We ran hybrid DFT (HSE06) on a (010)-oriented surface of Ga$_{4}$AlP$_{3}$Sb$_{2}$ (#8) (film 8.1 angstroms in thickness) and found that its mean distance to the closest neighbouring atom is 2.400 angstrom, its geometric slab thickness excluding atomic radii is 7.026 angstrom and its shortest interatomic distance is 2.317 angstrom. When the (11-20) surface of Fe4PtNi3 (R3m) (5.1 Å film) is calculated with DFT (PBEsol), the mean distance to the closest neighbouring atom is 2.392 angstrom, the geometric slab thickness excluding atomic radii is 4.123 angstrom and the shortest interatomic distance is 2.341 angstrom. We ran r2SCAN+D3(BJ) on a 2D sheet of TaMo$_{4}$S$_{10}$ (#8) (1-layer-thick film) and found that its mean distance to the closest neighbouring atom is 2.406 angstrom, its thickness excluding van der Waals radii is 3.115 angstrom, its cell parameter a is 3.215 angstrom and its lattice constant b is 27.83 angstrom. When a (010)-oriented surface of Ca$_{2}$Ni (#62) (film 7.9 angstroms in thickness) is calculated with DFT (r2SCAN), the mean distance to the closest neighbouring atom is 2.631 angstrom, the geometric slab thickness excluding atomic radii is 5.993 angstrom and the shortest interatomic distance is 2.244 angstrom. When a (001)-oriented surface of VW$_{2}$Si$_{6}$ (#21) (film 19.3 angstroms in thickness) is calculated with DFT (r2SCAN), the mean distance to the closest neighbouring atom is 2.479 angstrom, the geometric slab thickness excluding atomic radii is 17.34 angstrom and the shortest interatomic distance is 2.413 angstrom. We ran DFT (r2SCAN) on the (100) surface of InSnBi (I4mm) (3.6 Å film) and found that its mean distance to the closest neighbouring atom is 3.091 angstrom, its geometric slab thickness excluding atomic radii is 2.530 angstrom and its shortest interatomic distance is 3.061 angstrom. We ran DFT (r2SCAN) on a (100)-oriented surface of LaRh$_{2}$SbAs (#129) (film 4.4 angstroms in thickness) and found that its mean distance to the closest neighbouring atom is 2.530 angstrom, its geometric slab thickness excluding atomic radii is 3.144 angstrom and its shortest interatomic distance is 2.365 angstrom. We ran r2SCAN+D3(BJ) on a 2D sheet of ZrSnS$_{2}$Se$_{2}$ (#8) (2-layer stack) and found that its mean distance to the closest neighbouring atom is 2.600 angstrom, its thickness excluding van der Waals radii is 9.333 angstrom and its average spacing between adjacent layers is 6.120 angstrom. When a (010)-oriented surface of FeCr$_{2}$S$_{4}$ (iron thiochromite) (#12) (film 4.7 angstroms in thickness) is calculated with DFT (PBEsol), the mean distance to the closest neighbouring atom is 2.153 angstrom, the geometric slab thickness excluding atomic radii is 3.897 angstrom and the shortest interatomic distance is 2.000 angstrom. When a film with its surfaces parallel to the (10$\bar{1}$1) planes of YSi$_{2}$ (yttrium disilicide) (thickness ≈ 8 Å, Ga substituted for the outermost Si) is calculated with DFT (PBEsol), the mean distance to the closest neighbouring atom is 2.591 angstrom, the thickness excluding van der Waals radii is 6.481 angstrom and the d$_{NN}$ between a substituted site and the rest of the film is 2.438 angstrom. When a (100)-oriented surface of Cs$_{2}$PbCl$_{2}$Br$_{2}$ (#139) (film 5.6 angstroms in thickness) is calculated with hybrid DFT (HSE06), the mean distance to the closest neighbouring atom is 3.011 angstrom, the geometric slab thickness excluding atomic radii is 2.892 angstrom and the shortest interatomic distance is 2.671 angstrom. We ran DFT (PBEsol) on the (110) surface of Li2UBr6 (C2/m) (11.4 Å film) and found that its mean distance to the closest neighbouring atom is 2.640 angstrom, its geometric slab thickness excluding atomic radii is 10.02 angstrom and its shortest interatomic distance is 2.570 angstrom.